According to r²SCAN+rVV10, ScBiSr2O6 (space group P21/c, no. 14) has a density of 6.36 g/cm³, an energy above competing phases of -61 meV/atom and a cohesive energy of 5.50 eV/atom.